First-principles data

At the HSE06 on r2SCAN geometries level, a Ga atom (neighbours O at 1.79, 1.84 and 1.90 Å; nearest metal Ga at 2.66 Å; 2.11 Å from the defect) with the most spin in its sphere at an O vacancy (charge +1; the missing O was bonded to 3 Ga; nearest metals Ga at 1.9 Å, Ga at 2.1 Å, Ga at 2.4 Å, Ga at 2.4 Å and Ga at 3.2 Å) in amorphous Ga-Zn oxide (Ga:Zn = 5:1) (remark: not checked against measurements; a learned potential made the glass; this method's Ga and In couplings were 30 to 70% too small in two measured radicals; the isotropic part lacks core polarization; this form is never the stable one in HSE06) shows an isotropic ⁶⁹Ga hyperfine coupling of 1094 MHz, a principal ⁶⁹Ga hyperfine value (smallest in size) of 1025 MHz, a principal ⁶⁹Ga hyperfine value (middle in size) of 1028 MHz and a principal ⁶⁹Ga hyperfine value (largest in size) of 1228 MHz.
According to HSE06 on r2SCAN geometries, a Ga atom (neighbours O at 1.89, 1.90, 1.98, 2.02, 2.08 and 2.11 Å; nearest metal Ga at 2.94 Å; 4.27 Å from the defect) at an O vacancy (charge +1; the missing O was bonded to 4 Ga; nearest metals Ga at 1.7 Å, Ga at 2.1 Å, Ga at 2.2 Å, Ga at 2.3 Å and Ga at 3.3 Å) in amorphous Ga2O3 (remark: not checked against measurements; a learned potential made the glass; this method's Ga and In couplings were 30 to 70% too small in two measured radicals; the isotropic part lacks core polarization; this form is never the stable one in HSE06) has an isotropic ⁶⁹Ga hyperfine coupling of 55.8 MHz, a principal ⁶⁹Ga hyperfine value (smallest in size) of 52.9 MHz, a principal ⁶⁹Ga hyperfine value (middle in size) of 53.2 MHz and a principal ⁶⁹Ga hyperfine value (largest in size) of 61.3 MHz.
At the HSE06 on r2SCAN geometries level, a Ga atom (neighbours O at 1.83, 1.85, 1.85 and 1.86 Å; nearest metal Zn at 3.05 Å; 4.88 Å from the defect) at an O vacancy (charge +1; the missing O was bonded to 3 Ga; nearest metals Ga at 1.8 Å, Ga at 2.0 Å, Ga at 2.1 Å, Zn at 3.3 Å and Zn at 3.6 Å) in amorphous gallium zinc oxide with an atomic Ga:Zn ratio of 1:1 (remark: not checked against measurements; a learned potential made the glass; this method's Ga and In couplings were 30 to 70% too small in two measured radicals; the isotropic part lacks core polarization; this form is never the stable one in HSE06) shows an isotropic ⁶⁹Ga hyperfine coupling of 48.8 MHz, a principal ⁶⁹Ga hyperfine value (smallest in size) of 45.5 MHz, a principal ⁶⁹Ga hyperfine value (middle in size) of 46.1 MHz and a principal ⁶⁹Ga hyperfine value (largest in size) of 54.6 MHz.
At the HSE06 on r2SCAN geometries level, a Ga atom (neighbours O at 1.84, 1.89 and 1.89 Å; nearest metal Ga at 3.03 Å; 1.77 Å from the defect) with the most spin in its sphere at an O vacancy (charge +1; the missing O was bonded to 3 Ga; nearest metals Ga at 1.8 Å, Ga at 1.8 Å, Ga at 2.6 Å, Ga at 3.5 Å and Ga at 3.5 Å) in amorphous gallium zinc oxide with an atomic Ga:Zn ratio of 2:1 (remark: not checked against measurements; a learned potential made the glass; this method's Ga and In couplings were 30 to 70% too small in two measured radicals; the isotropic part lacks core polarization; this form is never the stable one in HSE06) shows an isotropic ⁶⁹Ga hyperfine coupling of 2442 MHz, a principal ⁶⁹Ga hyperfine value (smallest in size) of 2369 MHz, a principal ⁶⁹Ga hyperfine value (middle in size) of 2371 MHz and a principal ⁶⁹Ga hyperfine value (largest in size) of 2586 MHz.
At the r²SCAN level, a Ga atom (neighbours O at 1.82, 1.83 and 1.93 Å; nearest metal Ga at 2.89 Å; 1.74 Å from the defect) with the most spin in its sphere at an O vacancy (charge +1; the missing O was bonded to 3 Ga; nearest metals Ga at 1.7 Å, Ga at 1.9 Å, Ga at 2.6 Å, Zn at 3.4 Å and Ga at 3.4 Å) in amorphous 1:4:1 indium-gallium-zinc oxide (remark: not checked against measurements; a learned potential made the glass; this method's Ga and In couplings were 30 to 70% too small in two measured radicals; the isotropic part lacks core polarization; this form is never the stable one in HSE06) shows an isotropic ⁶⁹Ga hyperfine coupling of 1367 MHz, a principal ⁶⁹Ga hyperfine value (smallest in size) of 1302 MHz, a principal ⁶⁹Ga hyperfine value (middle in size) of 1306 MHz and a principal ⁶⁹Ga hyperfine value (largest in size) of 1492 MHz.
According to HSE06 on r2SCAN geometries, a Ga atom (neighbours O at 1.80, 1.83 and 1.90 Å; H at 1.68 Å; nearest metal Zn at 3.16 Å; 1.68 Å from the defect) at an O vacancy holding one H (charge 0; as H on metal; the missing O was bonded to 2 In, 1 Ga and 1 Zn; nearest metals Ga at 2.0 Å, In at 2.1 Å, In at 2.2 Å, Zn at 2.4 Å and In at 3.4 Å) in amorphous 5:1:3 indium-gallium-zinc oxide (remark: not checked against measurements; a learned potential made the glass; this method's Ga and In couplings were 30 to 70% too small in two measured radicals; the isotropic part lacks core polarization; this form is never the stable one in HSE06) has an isotropic ⁶⁹Ga hyperfine coupling of 100 MHz, a principal ⁶⁹Ga hyperfine value (smallest in size) of 90.0 MHz, a principal ⁶⁹Ga hyperfine value (middle in size) of 90.0 MHz and a principal ⁶⁹Ga hyperfine value (largest in size) of 121 MHz.
At the r²SCAN level, a Ga atom (neighbours O at 1.81, 1.83 and 1.86 Å; nearest metal Zn at 2.82 Å; 1.77 Å from the defect) with the most spin in its sphere at an O vacancy (charge +1; the missing O was bonded to 2 Ga and 1 Zn; nearest metals Ga at 1.8 Å, Ga at 1.8 Å, Zn at 2.1 Å, Ga at 2.9 Å and Zn at 3.5 Å) in amorphous In-Ga-Zn oxide (In:Ga:Zn = 1:3:2) (remark: not checked against measurements; a learned potential made the glass; this method's Ga and In couplings were 30 to 70% too small in two measured radicals; the isotropic part lacks core polarization; this form is never the stable one in HSE06) shows an isotropic ⁶⁹Ga hyperfine coupling of 973 MHz, a principal ⁶⁹Ga hyperfine value (smallest in size) of 918 MHz, a principal ⁶⁹Ga hyperfine value (middle in size) of 923 MHz and a principal ⁶⁹Ga hyperfine value (largest in size) of 1079 MHz.
At the HSE06 on r2SCAN geometries level, a Ga atom (neighbours O at 1.83, 1.85 and 1.89 Å; nearest metal Ga at 3.10 Å; 2.04 Å from the defect) with the most spin in its sphere at an O vacancy (charge +1; the missing O was bonded to 1 In and 3 Ga; nearest metals Ga at 2.0 Å, Ga at 2.3 Å, Ga at 2.4 Å, In at 2.5 Å and Ga at 3.7 Å) in amorphous InGaZnO4 (remark: not checked against measurements; a learned potential made the glass; it may ionize in a larger cell; this method's Ga and In couplings were 30 to 70% too small in two measured radicals; the isotropic part lacks core polarization; this form is never the stable one in HSE06) shows an isotropic ⁶⁹Ga hyperfine coupling of 2429 MHz, a principal ⁶⁹Ga hyperfine value (smallest in size) of 2361 MHz, a principal ⁶⁹Ga hyperfine value (middle in size) of 2362 MHz and a principal ⁶⁹Ga hyperfine value (largest in size) of 2563 MHz.
According to LAK on r2SCAN geometries, a Ga atom (neighbours O at 1.79, 1.86, 1.88 and 1.88 Å; nearest metal Zn at 2.83 Å; 2.54 Å from the defect) at interstitial H (charge 0; as H on metal; nearest metals Ga at 1.8 Å, Ga at 2.5 Å, Zn at 2.7 Å, Zn at 3.1 Å and Zn at 3.3 Å) in amorphous In-Ga-Zn oxide (In:Ga:Zn = 1:3:6) (remark: a learned potential made the glass; the isotropic part lacks core polarization; this form is never the stable one in HSE06) has an isotropic ⁶⁹Ga hyperfine coupling of -41.2 MHz, a principal ⁶⁹Ga hyperfine value (smallest in size) of -39.9 MHz, a principal ⁶⁹Ga hyperfine value (middle in size) of -41.3 MHz and a principal ⁶⁹Ga hyperfine value (largest in size) of -42.5 MHz.
According to LAK on r2SCAN geometries, a Ga atom (neighbours O at 1.84, 1.85, 1.86 and 1.87 Å; nearest metal Ga at 3.07 Å; 4.65 Å from the defect) at an O vacancy (charge +1; the missing O was bonded to 1 In and 2 Ga; nearest metals Ga at 1.5 Å, Ga at 2.0 Å, In at 2.5 Å, Ga at 3.3 Å and Ga at 3.6 Å) in amorphous indium gallium oxide with an atomic In:Ga ratio of 1:5 (remark: not checked against measurements; a learned potential made the glass; the isotropic part lacks core polarization; this form is never the stable one in HSE06) has an isotropic ⁶⁹Ga hyperfine coupling of 35.5 MHz, a principal ⁶⁹Ga hyperfine value (smallest in size) of 33.9 MHz, a principal ⁶⁹Ga hyperfine value (middle in size) of 34.3 MHz and a principal ⁶⁹Ga hyperfine value (largest in size) of 38.2 MHz.
According to r²SCAN, a Ga atom (neighbours O at 1.82, 1.85 and 1.87 Å; nearest metal In at 3.10 Å; 1.72 Å from the defect) with the most spin in its sphere at an O vacancy (charge +1; the missing O was bonded to 1 In, 1 Ga and 1 Zn; nearest metals Ga at 1.7 Å, In at 2.3 Å, Zn at 2.4 Å, In at 2.9 Å and Zn at 3.2 Å) in amorphous In-Ga-Zn oxide (In:Ga:Zn = 4:2:3) (remark: not checked against measurements; a learned potential made the glass; it may ionize in a larger cell; this method's Ga and In couplings were 30 to 70% too small in two measured radicals; the isotropic part lacks core polarization; this form is never the stable one in HSE06) has an isotropic ⁶⁹Ga hyperfine coupling of 1706 MHz, a principal ⁶⁹Ga hyperfine value (smallest in size) of 1644 MHz, a principal ⁶⁹Ga hyperfine value (middle in size) of 1647 MHz and a principal ⁶⁹Ga hyperfine value (largest in size) of 1826 MHz.
According to HSE06 on r2SCAN geometries, a Ga atom (neighbours O at 1.79, 1.84 and 1.91 Å; nearest metal Ga at 2.85 Å; 1.88 Å from the defect) with the most spin in its sphere at an O vacancy (charge +1; the missing O was bonded to 2 Ga; nearest metals Ga at 1.7 Å, Ga at 1.9 Å, Ga at 2.6 Å, In at 3.3 Å and In at 3.6 Å) in amorphous indium gallium oxide with an atomic In:Ga ratio of 1:2 (remark: not checked against measurements; a learned potential made the glass; this method's Ga and In couplings were 30 to 70% too small in two measured radicals; the isotropic part lacks core polarization; this form is never the stable one in HSE06) has an isotropic ⁶⁹Ga hyperfine coupling of 1169 MHz, a principal ⁶⁹Ga hyperfine value (smallest in size) of 1104 MHz, a principal ⁶⁹Ga hyperfine value (middle in size) of 1106 MHz and a principal ⁶⁹Ga hyperfine value (largest in size) of 1298 MHz.
At the HSE06 on r2SCAN geometries level, a Ga atom (neighbours O at 1.84, 1.87 and 1.95 Å; nearest metal Zn at 2.94 Å; 1.9 Å from the defect) with the most spin in its sphere at an O vacancy (charge +1; the missing O was bonded to 3 Ga; nearest metals Ga at 1.8 Å, Ga at 1.9 Å, Ga at 2.1 Å, Zn at 2.7 Å and Ga at 3.6 Å) in amorphous In-Ga-Zn oxide (In:Ga:Zn = 1:2:1) (remark: not checked against measurements; a learned potential made the glass; this method's Ga and In couplings were 30 to 70% too small in two measured radicals; the isotropic part lacks core polarization; this form is never the stable one in HSE06) shows an isotropic ⁶⁹Ga hyperfine coupling of 2759 MHz, a principal ⁶⁹Ga hyperfine value (smallest in size) of 2676 MHz, a principal ⁶⁹Ga hyperfine value (middle in size) of 2678 MHz and a principal ⁶⁹Ga hyperfine value (largest in size) of 2922 MHz.
According to HSE06 on r2SCAN geometries, a Ga atom (neighbours O at 1.81, 1.86, 1.88 and 1.91 Å; nearest metal Zn at 2.84 Å; 4.48 Å from the defect) at an O vacancy (charge +1; the missing O was bonded to 2 Ga and 1 Zn; nearest metals Ga at 1.7 Å, Zn at 1.9 Å, Zn at 2.5 Å, Ga at 3.2 Å and Zn at 3.6 Å) in amorphous gallium zinc oxide with an atomic Ga:Zn ratio of 1:2 (remark: not checked against measurements; a learned potential made the glass; this method's Ga and In couplings were 30 to 70% too small in two measured radicals; the isotropic part lacks core polarization; this form is never the stable one in HSE06) has an isotropic ⁶⁹Ga hyperfine coupling of 35.8 MHz, a principal ⁶⁹Ga hyperfine value (smallest in size) of 34.0 MHz, a principal ⁶⁹Ga hyperfine value (middle in size) of 34.4 MHz and a principal ⁶⁹Ga hyperfine value (largest in size) of 38.9 MHz.
According to HSE06 on r2SCAN geometries, a Ga atom (neighbours O at 1.83, 1.88, 2.03 and 2.14 Å; nearest metal In at 3.02 Å; 1.83 Å from the defect) at an O vacancy (charge +1; the missing O was bonded to 2 In and 1 Ga; nearest metals Ga at 1.8 Å, In at 2.0 Å, In at 2.9 Å, In at 3.3 Å and Zn at 3.3 Å) in amorphous 3:1:1 indium-gallium-zinc oxide (remark: not checked against measurements; a learned potential made the glass; this method's Ga and In couplings were 30 to 70% too small in two measured radicals; the isotropic part lacks core polarization; this form is never the stable one in HSE06) has an isotropic ⁶⁹Ga hyperfine coupling of 1017 MHz, a principal ⁶⁹Ga hyperfine value (smallest in size) of 979 MHz, a principal ⁶⁹Ga hyperfine value (middle in size) of 982 MHz and a principal ⁶⁹Ga hyperfine value (largest in size) of 1091 MHz.
According to r²SCAN, a Ga atom (neighbours O at 1.81, 1.85, 1.90 and 1.93 Å; nearest metal Zn at 3.09 Å; 4.44 Å from the defect) at an O vacancy (charge +1; the missing O was bonded to 2 Ga and 1 Zn; nearest metals Ga at 1.6 Å, Zn at 2.2 Å, Ga at 2.7 Å, Zn at 2.9 Å and Ga at 3.4 Å) in amorphous 2:1:2 indium-gallium-zinc oxide (remark: not checked against measurements; a learned potential made the glass; this method's Ga and In couplings were 30 to 70% too small in two measured radicals; the isotropic part lacks core polarization; this form is never the stable one in HSE06) has an isotropic ⁶⁹Ga hyperfine coupling of 88.3 MHz, a principal ⁶⁹Ga hyperfine value (smallest in size) of 84.7 MHz, a principal ⁶⁹Ga hyperfine value (middle in size) of 85.6 MHz and a principal ⁶⁹Ga hyperfine value (largest in size) of 94.6 MHz.
According to HSE06 on r2SCAN geometries, a Ga atom (neighbours O at 1.85, 1.85 and 1.86 Å; nearest metal Ga at 3.10 Å; 1.73 Å from the defect) with the most spin in its sphere at an O vacancy (charge +1; the missing O was bonded to 1 In, 1 Ga and 2 Zn; nearest metals Ga at 1.7 Å, Zn at 2.2 Å, In at 2.4 Å, Zn at 2.9 Å and Ga at 3.2 Å) in amorphous 1:1:2 indium-gallium-zinc oxide (remark: not checked against measurements; a learned potential made the glass; this method's Ga and In couplings were 30 to 70% too small in two measured radicals; the isotropic part lacks core polarization; this form is never the stable one in HSE06) has an isotropic ⁶⁹Ga hyperfine coupling of 1589 MHz, a principal ⁶⁹Ga hyperfine value (smallest in size) of 1519 MHz, a principal ⁶⁹Ga hyperfine value (middle in size) of 1520 MHz and a principal ⁶⁹Ga hyperfine value (largest in size) of 1728 MHz.
At the HSE06 on r2SCAN geometries level, a Ga atom (neighbours O at 1.83, 1.89, 1.89 and 2.06 Å; nearest metal In at 2.96 Å; 1.69 Å from the defect) at an O vacancy (charge +1; the missing O was bonded to 3 In and 1 Ga; nearest metals Ga at 1.7 Å, In at 1.9 Å, In at 2.4 Å, In at 3.2 Å and Ga at 3.4 Å) in amorphous indium gallium oxide with an atomic In:Ga ratio of 3:1 (remark: not checked against measurements; a learned potential made the glass; it may ionize in a larger cell; this method's Ga and In couplings were 30 to 70% too small in two measured radicals; the isotropic part lacks core polarization; this form is never the stable one in HSE06) shows an isotropic ⁶⁹Ga hyperfine coupling of 787 MHz, a principal ⁶⁹Ga hyperfine value (smallest in size) of 754 MHz, a principal ⁶⁹Ga hyperfine value (middle in size) of 757 MHz and a principal ⁶⁹Ga hyperfine value (largest in size) of 852 MHz.